Calculated properties

formula  space group  system  method  remark  result
EtOH adsorbed on bare TiN(111), ending in Ti  -  coverage 1.08 per nm², reacted: split into C2H5O (on Ti) and H (on Ti), 1 O-H bond opened  vdW-DF2  the same calculation in r2SCAN+rVV10 missed its lab check; other products may be lower  reactive adsorption energy from the gas (negative if exothermic) -4.26 eV
C (carbon)  #227  potassium in an interstitial position (K_i), in the lowest form on its migration path  DD-r2SCAN  the same calculation in r2SCAN missed its lab check  relaxation volume (charge +1, Fermi level at the valence band top) 18.1 Å³; relaxation volume (charge +1, Fermi level at the conduction band bottom) 19.0 Å³
unpassivated clean AlAs(110) surface  -  reaction Sn (adatom) + Al (top layer) → Sn (top layer) + Al (adatom) (an adatom's exchange into the top layer), 1.36 nm² cell  rev-vdW-DF2//r2SCAN+rVV10  not checked against measurements  reaction energy 0.55 eV
the (112) twin boundary in MnP-type NiSi  -  -  GGA-PBEsol  not checked against measurements  grain boundary energy 0.908 J/m²
the reaction CH3O* → CH3* + O* on Ir(111)  -  -  RPBE//rev-vdW-DF2  not checked against measurements  reaction energy (each species adsorbed separately) -0.45 eV
MgO (magnesium oxide)  #225  substitutional tin on the magnesium site (SnMg), in its lowest form at each charge  r²SCAN  not checked against measurements  isotropic principal value of the elastic dipole (positive if it expands the crystal) (charge 0) 18.1 eV
4H-silicon carbide  -  palladium in an interstitial position (Pd_i)  r²SCAN  the spin is unsure; a lower state may be missing  unpaired electrons (charge +2) 0.0; unpaired electrons (charge +1) 1; unpaired electrons (charge 0) 0.0; local moment on the Pd atom (charge +1, in its PAW sphere) 0.15 μB
amorphous In2O3  -  O atom (bonded to 4 In at 2.14 to 2.28 Å) (the lower in coupling of 2 such), defect-free, quenched sample 3  HSE06 on r2SCAN geometries  such values missed their lab check; a learned potential made the glass  quadrupole coupling C_Q of ¹⁷O -3.14 MHz